Simulation summary

According to HSE06 on r²SCAN geometries, the perfect screw dislocation in GaAs (F-43m) (Burgers vector 1/2⟨110⟩, line along ⟨110⟩, core structure: glide set, reconstructed with a double period, dipole array with cores 20 Å apart) (remark: this method missed its lab check) has a topmost filled level measured from the top of the bulk valence band, at a bulk gap of 1.36 eV of 0.16 eV and an energy of the lowest empty state with respect to the top of the bulk valence band, at a bulk energy gap of 1.36 eV of 1.16 eV.

According to r²SCAN, an O atom (bonded to 2 In and 2 Ga; 2.82 Å from the defect) at an O vacancy holding two H (charge 0; as two H on metals; the missing O was bonded to 2 In, 1 Ga and 1 Zn; nearest metals Zn at 1.7 Å, Ga at 2.0 Å, In at 2.8 Å, In at 2.8 Å and In at 3.2 Å) in amorphous InGaZnO_x (In/Ga/Zn molar ratio 3/2/1) (remark: such values missed their lab check; a learned potential made the glass; includes a lasting rearrangement of the glass) has a ¹⁷O NMR quadrupolar coupling parameter C_Q of 4.98 MHz and an electric field gradient asymmetry parameter of 0.26.

At the HSE level, Sc$_{Zr}$-Ta$_{Zr}$ in baddeleyite (ZrO$_2$) (charge +1, spin 1/2, about C1 symmetry, nucleus: O with 3 Zr at 2.06 to 2.16 Å, 2.73 Å from the atom with the most spin) shows a ¹⁷O HFC principal value A$_{ii}$ (lowest in magnitude) of 1.33 MHz, a ¹⁷O A-tensor eigenvalue of intermediate magnitude of 1.68 MHz, a ¹⁷O principal hyperfine coupling constant (largest in magnitude) of -13.8 MHz and a core correction A$_{1c}$ to the ¹⁷O Fermi-contact hyperfine coupling of 4.20 MHz.

At the DD-PBE0 on HSE06 geometries level, Ga$_{Hf}$-Ta$_{Hf}$ in ZrHfO$_4$ (Pc) (polar orthorhombic phase, Hf and Zr in alternate (001) planes, charge +1, spin 1/2, about C1 symmetry, nucleus: Ta with 7 O at 1.92 to 2.27 Å, part of the defect, 4.22 Å from the atom with the most spin) (remark: transition-metal guests' couplings missed their lab check; a lower, rearranged state exists; the isotropic part lacks core polarization) shows an A$_{dip}$(¹⁸¹Ta) (A∥ = A$_{iso}$ + 2A_dip) of 0.41 MHz.